First-principles data

* Na$_{2}$In (space group C222$_{1}$, No. 20), r²SCAN geometry, a < c < b setting: PBEsol + Boltzmann transport with a constant relaxation time (remark: the same calculation in r2SCAN missed its lab check on Hall coefficients for a constant mean free path; its Fermi surface is small, so slight doping could change this greatly) ordinary Hall coefficient R$_{0}$ at 295 K in a weak field parallel to a (negative for electron-like carriers) -126 ×10⁻¹⁰ m³/C, initial slope dρ_H/dB of the ordinary Hall resistivity for B ∥ b at 295 K (negative if electron-like) -234 ×10⁻¹⁰ m³/C, low-field ordinary Hall coeff. (295 K, B ∥ c, n-type negative) -255 ×10⁻¹⁰ m³/C, orientationally averaged weak-field ordinary Hall coefficient at 295 K -205 ×10⁻¹⁰ m³/C
* the gas-phase dissociative ionization e⁻ + MoCl(PMe3)2 → Mo(PMe3)2⁺ + Cl + 2 e⁻: ωB97M-V//ωB97X-D3(BJ) (remark: not checked against measurements) thermochemical threshold at 0 K 8.92 eV
* the gas-phase dissociation HfF2(NMe2) → HfF(NMe2) + F: B2GP-PLYP-D3(BJ)//ωB97X-D3(BJ) (remark: not checked against measurements) D_0 6.74 eV
* Mo(c-CCHCHCHCHCH)(C$_{6}$H$_{6}$)* → Mo(C$_{6}$H$_{6}$)* + c-CCHCHCHCHCH* on Mo(321): rev-vdW-DF2 (remark: the barrier may be too low, as DFT didn't follow the whole path; the barrier may be far too high, as the path may not begin at the reactant's lowest pose) molybdenum-carbon distance in the activated complex (bond being broken) 3.04 Å, ν‡ (magnitude of the imaginary frequency, fixed slab) 91 cm-1, net adsorbate charge at the transition state from Bader analysis -1.33 e, zero-point energy contribution to the forward activation barrier 0.03 eV
* gas-phase dissociation Y(OMe)3⁻ → Y(OMe)2 + OCH3⁻: ωB97M-V//ωB97X-D3(BJ) (remark: not checked against measurements) D(0 K) 3.61 eV
* amorphous SiO$_{2}$ film surface with an areal OH density of 4.1/nm², HfCl4 adsorbed on a full inhibitor layer of 1,2,4-triazole (bound by triazole + OH* → C2H2N3* + H2O; 3.4 per nm²), less one molecule per cell,, A = 1.45 nm² per cell: HSE06-D3(BJ)//r²SCAN+rVV10 (remark: not checked against measurements; one patch of a glass that a learned potential made; the slab has a lower form) E$_{ads}$ of the molecule (negative = bound) -1.71 eV
* bare Ru(0001) surface, ordered monolayer of the carboxylic acid C7H6O2 (R-COOH → RCOO* + ½ H2, R = phenyl), 1-molecule cell, 3.17 molecules/nm²: optB88-vdW on rev-vdW-DF2 geometries (remark: this kind of calculation missed its lab check; such changes were mostly too negative; noisy by about 0.05 eV) ΔΦ -1.59 eV
* amorphous In-Zn mixed oxide with a molar In-to-Zn ratio of 1:3, Zn atom (bonded to 4 O; 2.62 Å from the defect) at interstitial H (charge +1; as a hydroxyl; nearest metals Zn at 2.3 Å, Zn at 2.4 Å, Zn at 2.5 Å, Zn at 2.6 Å and Zn at 2.7 Å): HSE06 on r²SCAN geometries (remark: such values missed their lab check; a learned potential made the glass) C_Q (e²qQ/h) of ⁶⁷Zn 17.5 MHz